Calculated properties

Task: estimate the ωB97M-V//r²SCAN+rVV10 result for the reaction Zr(NMe2)4 → Zr(NMe2)3* + NMe2* (with further changes of bonds; Zr(NMe2)4 = tetrakis(dimethylamido)zirconium) on hydroxylated monoclinic ZrO2(-111), with 4.5 bridging OH per nm² (1.33 nm² cell) (remark: r2SCAN+rVV10 missed its lab check on barriers; a lower path may exist; includes a rearrangement of the surface).
Answer: activation energy Ea referenced to the adsorbed state 1.42 eV

Q: What does r²SCAN-D4//ωB97X-D3(BJ) give for the gas-phase dissociative ionization e⁻ + SiPh(OMe) → SiPh + OCH3⁺ (rearranged) + 2 e⁻ (remark: not checked against measurements)?
A: The thermochemical reaction threshold ΔE(0 K) is 11.86 eV.

Task: estimate the LDA on r²SCAN geometries result for slip by 1/3[11-20] on (0001) in TiSi2 (P6222) (between atomic planes 2.19 Å apart) (remark: not checked against measurements).
Answer: unstable stacking fault energy γ_usf with relaxation only normal to the slip plane 1496 mJ/m²

Task: estimate the HSE06 result for As on Hf's site in monoclinic HfO2 (P21/c) (net spin 0 μB at charge -3 and 1 μB at charge -4) (remark: one charge is never the lowest (negative U); the same atoms are lower as another defect; a lower electronic state was found; it has rearranged away from the named sites; such energies were too low in their lab check).
Answer: Franck-Condon photoionization energy for electron release from charge -4 3.00 eV

Q: What does rev-vdW-DF2 give for B in place of one Ir atom 1.8 Å below the Ir(100) surface (B relaxes off the site) (remark: the real surface reconstructs, unlike this one)?
A: The height of the boron atom over the uppermost atoms of the pristine surface is 0.46 Å, the B off-centering distance is 2.29 Å, the shortest B–Ir distance is 2.04 Å, the B Bader charge is 0.29 e and the maximum atomic displacement d_max in the host is 0.07 Å.

Q: What does rev-vdW-DF2//r²SCAN+rVV10 give for the ligand transfer F* + Si(CH3)4 → CH3* + SiF(CH3)3, which hands CH3 to a top Al atom (originally bonded to 2 O and 2 F) on F-terminated α-Al2O3(0001) (10.2 F/nm²) (1.37 nm² cell) (remark: not checked against measurements; the starting site has a lower form)?
A: The adsorption energy before reaction (negative if bound) is -0.22 eV, the ΔE (separated reactants → separated products) is 0.03 eV, the energy of the adsorbed product state with respect to the separated reactants is -0.56 eV and the energy change on desorption of the gaseous product is 0.59 eV.

Q: What does RPBE//r²SCAN+rVV10 give for a full inhibitor layer of butylphosphonic acid (bound by BuPO3H2 → BuPO3H2*) on O-terminated TiN(111) with 1 ML O on the sites of the next N layer and H on 1/3 of the O atoms (1.62 nm² cell, 4.9 molecules per nm²) (remark: r2SCAN+rVV10 missed its lab check on layers' densities and losses)?
A: The average reaction energy per molecule is -0.14 eV and the reaction energy for re-adsorption of the most weakly bound molecule is 1.07 eV.

Task: estimate the r²SCAN+rVV10 result for the α-PbO2 phase of TiO2 with 2 gadolinium in place of titanium and 1 oxygen vacancy per 16 formula units (lowest arrangement found, stress-free) (remark: this method missed its lab check; the rutile cell is partly reconstructed; the rutile cell can't hold a distortion that may lower it; the α-PbO2-type cell is partly reconstructed; these methods wrongly put other TiO2 phases below rutile; the α-PbO2-type cell's phonons weren't tested).
Answer: total-energy difference (this phase minus rutile) -80.8 meV per formula unit